r²SCAN50+SOC gives tetragonal Cs2HgGeSe4 [I-42m] (-2.4% uniaxial strain along [110]) a calculated band gap of 4.71 eV.
PBEsol predicts that MgCdZnSe3 [Cm] has a ΔEf of -0.81 eV per atom.
r2SCAN gives ScKTe2 [R3m] an electron effective mass m* of 0.86 mₑ.
SevenNet-0 (machine-learned potential) predicts that A15 vanadium-gallium [Pm-3n] has a ΔEf of -0.18 eV per atom.
LDA (VWN) predicts that cubic calcium lanthanum oxide (CaLa2O4) [Fd-3m] has a calculated smallest direct gap of 3.833 eV.
TASK predicts that Ga3AlBAs5 [R3m] has a calculated smallest direct gap of 0.512 eV.
HSEsol gives tetragonal Ba-Mg-Al compound BaMgAl [I4/mmm] (+2% uniaxial strain along [110]) a calculated band gap of 0.00 eV.
MACE-MPA-0 (machine-learned potential) predicts that monoclinic Ti-Nb-Al compound Ti3NbAl4 [C2] has a mean atomic volume of 16.4 Å3/atom.
PET-OMAD-S+D3(BJ) (machine-learned potential) gives monoclinic zinc silicon diphosphide (ZnSiP2) [Cm] a mean atomic volume of 18.2 Å3/atom.
r²SCAN+SOC predicts that rhombohedral rubidium potassium lutetium bromide (RbK2LuBr6) [R3] has an electron effective mass m* of 0.39 mₑ.
MACE-MPA-0+D3(BJ) (machine-learned potential) predicts that tetragonal silver indium tin selenide (AgInSnSe4) [I-4] has a mean atomic volume of 27.4 Å3/atom.
HSE06 predicts that monoclinic Ba2MgCdZn2Se6 [C2/m] (remark: doubtful) has an electron effective mass m* of 0.38 mₑ.
LDA predicts that trigonal molybdenum hemicarbide (Mo2C) [P-3m1] has a density of states N(E) averaged over approximately EF ± 0.4 eV of 0.553 states/eV per atom.
HISS gives orthorhombic Ta-W-Mo compound TaWMo2 [Cmmm] a density of states N(E) averaged over approximately EF ± 0.2 eV of 0.330 states/eV per atom and a mean magnitude of the group velocity on the Fermi surface of 7.476 10⁵ m/s.
HSE06 gives orthorhombic copper tin telluride (Cu2SnTe3) [Imm2] (+3% biaxial strain in the (010) plane, other dimensions held) a strain energy per atom of 17.13 meV per atom and a ⟨σ∥⟩ (tension positive) of 2.933 GPa.
PET-OMat-S (machine-learned potential) gives orthorhombic Nb-Pd compound Nb5Pd [Cmmm] (+2% biaxial strain in the (010) plane) a min. optical phonon freq. at Γ (imag. as negative) of 109.7 cm^-1.
r²SCAN+SOC gives tetragonal hafnium tantalum niobium nitride (HfTaNb2N4) [P4mm] a density of states N(E) averaged over approximately EF ± 0.2 eV of 0.405 states/eV per atom.
r2SCAN predicts that orthorhombic Pb2Sn2SSe3 [Pmm2] (+0.75% uniaxial strain along [010]) has a min. optical phonon freq. at Γ (imag. as negative) of -112.8 cm^-1.
HSE06 gives monoclinic indium gallium aluminum antimonide (InGaAlSb3) [Cc] a calculated smallest direct gap of 1.055 eV.
rev-vdW-DF2 predicts that trigonal ZnSbAs [P3m1] has a mean atomic volume of 22.7 Å3/atom.
r2SCAN gives hexagonal magnesium gold gallium germanide (Mg3AuGa3Ge2) [P-62m] a calculated band gap of 0.00 eV.
r²SCAN+rVV10 gives hexagonal Zr-Ga compound Zr3Ga [P63/mmc] a calculated band gap of 0.00 eV.
r2SCAN gives tetragonal Y-Sc-Cu compound Y2ScCu [P4mm] (remark: doubtful) a ρ(300 K) of 122.6 uOhm cm.
SevenNet-0 (machine-learned potential) gives tetragonal Ti-Pt-Ni-Zn compound TiPtNiZn [I-4m2] (remark: doubtful: it relaxed to a cell whose proportions differ from the given one's by over 8%) a mean atomic volume of 14.0 Å3/atom.
PET-MAD-S 1.6 (machine-learned potential) gives Mg5PdAl [P4/mmm] a mean atomic volume of 20.3 Å3/atom.
SG4 predicts that tetragonal W-Pt-Cd compound WPtCd [P4/nmm] (+1.5% biaxial strain in the (001) plane) has a mean atomic volume of 16.9 Å3/atom.
LDA predicts that Zr3SSeTe4 [P3m1] (-1% biaxial strain in the (0001) plane) has a calculated band gap of 0.00 eV.
r2SCAN gives cubic Mg-Sc-Pt-Au compound MgScPtAu [F-43m] (on the lattice of MgScPtCu) a mean NN distance of 2.769 Å and a mean bond length between the Au site and its 8 nearest neighbours of 2.769 Å.
PBEsol predicts that A15 Ti3Pt (-1% biaxial strain in the (111) plane) has a density of states N(E) averaged over approximately EF ± 0.2 eV of 1.195 states/eV per atom, a strain energy per atom of 2.285 meV per atom and a ⟨σ∥⟩ (tension positive) of -2.535 GPa.
r2SCAN gives hexagonal strontium silver arsenide (SrAgAs) [P63/mmc] (remark: without LO-TO splitting) a highest optical phonon frequency at Γ of 175 cm^-1.
PBEsol gives tetragonal silver copper titanium sulfide (Ag2Cu2TiS4) [I-42m] a ΔEf of -0.59 eV per atom.
r²SCAN-L predicts that rhombohedral LiCdSeI [R3m] has a ΔEf of -1.05 eV per atom.